At the LAK on r²SCAN geometries level, an O atom (bonded to 1 In and 2 Ga; 2.14 Å from the defect) at interstitial H (charge +1; as a hydroxyl; nearest metals Zn at 2.4 Å, In at 2.5 Å, Zn at 2.6 Å, Ga at 3.3 Å and Ga at 3.7 Å) in amorphous InGaZnO4 with a low mass density of 4.75 g cm⁻³ (remark: such values missed their lab check; a learned potential made the glass) shows a nuclear quadrupole coupling constant C_Q of ¹⁷O of 3.69 MHz.
At the r²SCAN-D4/SMD//B3LYP-D4 level, In–As bond cleavage in InCl2(H2O)-AsH2 (a cluster model of InAs) by H3PO4 in aqueous solution (3 extra explicit H2O, [etchant] = 1 M, incoming ligand coordinates to the metal first) (remark: this method missed its lab check; includes the metal's uptake of water; the metal may hold too few waters) shows a complexation free energy at 25 °C (reactant complex minus separated reactants) of 8.3 kJ/mol, a G_rel of the 1st TS (forming In–O bond, 25 °C, zero at separated reactants) of 21.7 kJ/mol, a relative free energy ΔG of IM1 at 25 °C (bond still intact, new ligand other than water at the metal centre, separated reactants taken as zero) of -9.0 kJ/mol, a free energy of the hydrogen-transfer transition state TS2 with respect to the isolated reactants at 25 °C of 47.1 kJ/mol, a G(INT2) − G(separated reactants) at 25 °C (bond intact, new non-aqua ligand on the metal) of 2.9 kJ/mol and a ΔG‡ for In-As bond cleavage via TS3 measured from the separated reactants at 25 °C of 24.1 kJ/mol.